NbVO4 in I41md; HSE; calculated bandgap energy: 2.33 eV
ZnSiSbAs in Cc, (021) surface; r²SCAN (remark: may be polar); surface energy per unit area: 0.78 J/m²
AlAcS3 in Pnma, No. 62; HSE; calculated bandgap energy: 1.68 eV
marcasite ruthenium diphosphide, temperature: 600, bands: hse06, doping: 21; Boltzmann transport at a constant relaxation time (r2SCAN's bands fitted to HSE06's, with spin-orbit coupling); Seebeck coefficient at 600 K and an electron concentration of 10²¹ cm⁻³ in the constant relaxation time approximation: -70 uV/K; conductivity mass for n-type doping of 10²¹ cm⁻³ at 600 K: 0.73 m₀; Fermi surface complexity factor at an electron concentration of 10²¹ cm⁻³ and 600 K: 2.1; (S²σ)_max for electron doping (CRTA, τ = 10 fs, T = 600 K): 21.5 μW/(cm K²); maximum n-type power factor along the best axis at 600 K (τ = 10 fs): 26.7 μW/(cm K²); n-type PF_best/PF_worst at 600 K and the optimal doping for the best axis: 2.2